- BAs [F-43m, no. 216], compressed along the [111] axis, cell otherwise free to relax: r²SCAN compressive load per unit instantaneous area at 0.8% axial shortening 2.79 GPa, compressive load per unit instantaneous area at 2% axial shortening 7.16 GPa, compressive load per unit instantaneous area at 4% axial shortening 14.9 GPa, compressive load per unit instantaneous area at 6% axial shortening 23.2 GPa, compressive load per unit instantaneous area at 8% axial shortening 32.0 GPa, compressive load per unit instantaneous area at 10% axial shortening 41.2 GPa
- NbAl3 [I4/mmm, no. 139], D0₂₂ structure, uniaxial compression along [001], other stresses relaxed: RPBE compressive load per unit instantaneous area at 12% axial shortening 31.4 GPa, compressive load per unit instantaneous area at 14% axial shortening 32.6 GPa, compressive load per unit instantaneous area at 15% axial shortening 32.2 GPa, compressive load per unit instantaneous area at 16% axial shortening 31.3 GPa
- CoAl [Pm-3m, no. 221], compressed along the [111] axis, cell otherwise free to relax: RPBE (remark: past the first instability in r2SCAN) compressive load per unit instantaneous area at 18% axial shortening 133.1 GPa, compressive load per unit instantaneous area at 20% axial shortening 161.6 GPa, compressive load per unit instantaneous area at 22% axial shortening 193.7 GPa, compressive load per unit instantaneous area at 24% axial shortening 229.1 GPa, compressive load per unit instantaneous area at 26% axial shortening 269.1 GPa, compressive load per unit instantaneous area at 28% axial shortening 315.3 GPa
- ZrN [Fm-3m, no. 225], compressed along the [100] axis, cell otherwise free to relax: RPBE (remark: past the first instability in r2SCAN) compressive load per unit instantaneous area at 24% axial shortening 312.7 GPa, compressive load per unit instantaneous area at 24.5% axial shortening 304.1 GPa
- Al3Sc [Pm-3m, no. 221], L1₂ structure, uniaxial-stress compression along [111]: RPBE compressive load per unit instantaneous area at 12% axial shortening 26.2 GPa
- AlAs [F-43m, no. 216], compressed along the [110] axis, cell otherwise free to relax: r²SCAN compressive load per unit instantaneous area at 0.8% axial shortening 0.96 GPa, compressive load per unit instantaneous area at 2% axial shortening 2.47 GPa, compressive load per unit instantaneous area at 4% axial shortening 5.16 GPa, compressive load per unit instantaneous area at 6% axial shortening 8.11 GPa, compressive load per unit instantaneous area at 8% axial shortening 11.4 GPa, compressive load per unit instantaneous area at 10% axial shortening 14.9 GPa
- ZnO [P6_3mc, no. 186], wurtzite, uniaxial compression along [2-1-10], all other stress components relaxed: RPBE (remark: past the first instability in r2SCAN) compressive load per unit instantaneous area at 14% axial shortening 20.1 GPa, compressive load per unit instantaneous area at 16% axial shortening 24.3 GPa, compressive load per unit instantaneous area at 18% axial shortening 29.2 GPa, compressive load per unit instantaneous area at 20% axial shortening 35.1 GPa, compressive load per unit instantaneous area at 22% axial shortening 42.3 GPa, compressive load per unit instantaneous area at 24% axial shortening 50.7 GPa
- CdTe [F-43m, no. 216], compressed along the [110] axis, cell otherwise free to relax: RPBE compressive load per unit instantaneous area at 0.8% axial shortening 0.29 GPa, compressive load per unit instantaneous area at 2% axial shortening 0.73 GPa, compressive load per unit instantaneous area at 4% axial shortening 1.52 GPa, compressive load per unit instantaneous area at 6% axial shortening 2.34 GPa, compressive load per unit instantaneous area at 8% axial shortening 3.20 GPa, compressive load per unit instantaneous area at 10% axial shortening 4.11 GPa
- Ga2O3 [C2/m], β-gallia-type structure, axes b < c < a, β = 104°, in compression along [001], other stresses relaxed: GGA-PBEsol (remark: past the first instability in r2SCAN) compressive load per unit instantaneous area at 29.5% axial shortening 101.2 GPa, compressive load per unit instantaneous area at 30% axial shortening 92.1 GPa